Zr3Se4(001) (C2/m), 11.8 Å film by HSE (remark: doubtful: it includes the strain energy of another functional's geometry) -> γ_surf 1.2 J m-2
Ni2PtCo(100) (I-4m2), 9.0 Å film by GGA-PBEsol -> γ_surf 2.6 J m-2
CuNiRhTa(100) (I-4m2), 3.8 Å film by r²SCAN -> γ_surf 2.6 J m-2
Al4CuCo3(110) (P4/mmm), 10.0 Å film by MACE-MPA-0 (machine-learned potential) -> γ_surf 1.8 J m-2
Mg2PdAu6 (C2/m), (010) surface, 3.9 Å film by r²SCAN -> γ_surf 1.2 J m-2
Au5Sc(10-10) (P-62m), 4.3 Å film by HSE (remark: doubtful: it includes the strain energy of another functional's geometry) -> γ_surf 1.1 J m-2
ZnHg2Cd2Se5(100) (I-4m2), 6.4 Å film by GGA-PBEsol -> γ_surf 0.3 J m-2
ScYCS(11-20) (R3m), 3.6 Å film by r2SCAN+D3(BJ)-ATM -> γ_surf 1.5 J m-2
NbW (P4/nmm), (001) surface, 6.5 Å film by r2SCAN+SOC -> γ_surf 3.1 J m-2
Sc5CoNi4 (P4/mmm), (110) surface, 4.4 Å film by HSE (remark: doubtful: it includes the strain energy of another functional's geometry) -> γ_surf 1.5 J m-2
Sr2SnS3 (C2/c), (100) surface, 12.6 Å film by PET-MAD-S 1.6 (machine-learned potential) -> γ_surf 0.9 J m-2
strontium disulfide(010) (C2/c), 4.5 Å film by optB88-vdW (remark: doubtful: it includes the strain energy of another functional's geometry) -> γ_surf 0.8 J m-2
Nb2TiZrN4(11-20) (P3m1), 7.5 Å film by r²SCAN -> γ_surf 2.6 J m-2
lead diselenide(100) (I4/mcm), 9.6 Å film by r²SCAN -> γ_surf 0.4 J m-2
TiNi(100) (Pnma), 10.2 Å film by r2SCAN+rVV10 -> γ_surf 2.6 J m-2
AlYC(110) (Cmcm), 16.2 Å film by r2SCAN+SOC (remark: doubtful: it includes the strain energy of another functional's geometry) -> γ_surf 2.2 J m-2
Zr6MoRh (I4/mmm), (100) surface, 9.3 Å film by HSE (remark: doubtful: it includes the strain energy of another functional's geometry) -> γ_surf 1.6 J m-2
MgCaSb(100) (I4/mmm), 8.8 Å film by r²SCAN -> γ_surf 0.8 J m-2
Al3GaN3As(11-20) (P3m1), 6.5 Å film by PET-OMAD-S (machine-learned potential) -> γ_surf 0.9 J m-2
Pd3ZrSc2(110) (P4/mmm), 4.6 Å film by HSE (remark: doubtful: it includes the strain energy of another functional's geometry) -> γ_surf 1.2 J m-2
Sn6AuNi(110) (C2/m), 9.9 Å film by GGA-PBEsol -> γ_surf 0.6 J m-2
LaAlWO6 (P312), (11-20) surface, 5.1 Å film by r2SCAN+D3(BJ) -> γ_surf 1.1 J m-2
Rh2CaGe2(100) (P4/nmm), 6.3 Å film by r2SCAN+SOC (remark: doubtful: it includes the strain energy of another functional's geometry) -> γ_surf 1.2 J m-2
Y4N3(11-20) (R-3m), 8.6 Å film by GGA-PBEsol -> γ_surf 1.9 J m-2